crystal	system	functional	remark	result
α-cristobalite SiO2(101) with 4.9 single silanols per nm²	band of the O-H stretch of OH bonded to Si and Y (one mode per cell) at the reacting site before the step Y-O-H* + HfCl4 → Y-O-HfCl3* + HCl (earlier: YCp3 binds at O-H and loses Cp as CpH, then H2O replaces the grafted group's Cp with OH, releasing CpH (twice)), 1.6 nm² cell	GGA-PBEsol	not checked against measurements; one OH had gained or lost an atom beforehand, which the equation doesn't show	infrared intensity (per cell, field normal to the surface) 30 km/mol
β-Si3N4(0001) with 6.0 NH2 and 6.0 NH per nm²	band of the N-H stretch of weakly hydrogen-bonded NH bonded to Ru and Si (one mode per cell) at the reacting site after the step N-H* + Ru(EtCp)(dmpd) → N-Ru(EtCp)* + Hdmpd (dmpd = 2,4-dimethylpentadienyl), 1.5 nm² cell	GGA-PBEsol	not checked against measurements; the product may have lower forms; rough, from few k-points	infrared intensity (per cell, summed over both in-plane directions) 67 km/mol